compound; case; method; remark; result
In-Ga-Zn oxide (amorphous, 3:2:1 metal atomic ratio); "O atom (of a hydroxyl; neighbours Ga at 2.02 Å (which has 5 O), In at 2.17 Å (6 O), In at 2.21 Å (6 O); H at 0.994 Å; 0.99 Å from the defect) at interstitial H (charge +1; as a hydroxyl; nearest metals Ga at 2.4 Å, Ga at 2.6 Å, Ga at 2.6 Å, In at 2.6 Å and In at 2.9 Å), broadened by 1 eV, energy scale aligned to the experimental peak of ZnO"; r2SCAN with half a core hole; "not checked against measurements; a learned potential made the glass"; "O K-edge σ_abs at peak 1 of 4 0.90 Mb; cross section at the 2nd of 4 maxima in the O K-edge NEXAFS 0.81 Mb; O K-edge absorption cross section at the 3rd of 4 peaks 1.06 Mb; O K-edge XAS intensity at the top of peak 4 of 4 (as a cross section) 1.14 Mb"
a-InGaZnO4 at a low density of 5.53 g/cm³; "O atom (of a hydroxyl; neighbours Zn at 1.97 Å (which has 4 O), Ga at 2.21 Å (5 O), In at 2.25 Å (6 O); H at 0.968 Å; 0.97 Å from the defect) at interstitial H (charge +1; as a hydroxyl; nearest metals Zn at 2.5 Å, Ga at 2.7 Å, In at 2.8 Å, Zn at 2.9 Å and Zn at 3.0 Å), broadened by 1 eV, energy scale aligned to the experimental peak of ZnO"; r2SCAN with a full core hole; "not checked against measurements; a learned potential made the glass"; "O K-edge σ_abs at peak 1 of 3 1.33 Mb; cross section at the 2nd of 3 maxima in the O K-edge NEXAFS 0.71 Mb; O K-edge absorption cross section at the 3rd of 3 peaks 0.68 Mb"
a-GaZnO (Ga:Zn = 2:1); O atom (neighbours Ga at 1.81 Å (which has 4 O), Zn at 1.93 Å (4 O), Zn at 2.01 Å (4 O)), pristine structure from quench run 4, 1 eV line broadening, absolute energy scale set by the measured peak of ZnO; r2SCAN with a full core hole; "not checked against measurements; a learned potential made the glass"; "O K-edge σ_abs at peak 1 of 2 0.95 Mb; cross section at the 2nd of 2 maxima in the O K-edge NEXAFS 0.93 Mb"
a-InGaO (In:Ga = 1:5); mean spectrum of 8 random O atoms, pristine structure from quench run 2, 1 eV line broadening, absolute energy scale set by the measured peak of ZnO; r2SCAN with a full core hole; "not checked against measurements; a learned potential made the glass"; "O K-edge σ_abs at peak 1 of 2 1.18 Mb; cross section at the 2nd of 2 maxima in the O K-edge NEXAFS 0.80 Mb"
a-InGaO (In:Ga = 1:2); O atom (neighbours Ga at 1.84 Å (which has 5 O), In at 2.16 Å (6 O), In at 2.30 Å (6 O)), pristine structure from quench run 4, 1 eV line broadening, absolute energy scale set by the measured peak of ZnO; LAK with a full core hole on r2SCAN geometries; "not checked against measurements; a learned potential made the glass"; "O K-edge σ_abs at peak 1 of 2 1.06 Mb; cross section at the 2nd of 2 maxima in the O K-edge NEXAFS 0.82 Mb"
In-Ga-Zn oxide (amorphous, 3:1:1 metal atomic ratio); O atom (neighbours In at 2.00 Å (which has 5 O), In at 2.02 Å (5 O), In at 2.07 Å (6 O)), pristine structure from quench run 7, 1 eV line broadening, absolute energy scale set by the measured peak of ZnO; r2SCAN with a full core hole; "not checked against measurements; a learned potential made the glass"; "O K-edge σ_abs at peak 1 of 2 0.83 Mb; cross section at the 2nd of 2 maxima in the O K-edge NEXAFS 0.93 Mb"